Crystal; Space group; Theory; Formation energy from the elements [eV per atom]
intermetallic Ti5Cu8Ga3; P4/mmm, no. 123; r²SCAN; -0.21
La2CdIn; Fm-3m; r²SCAN; -0.53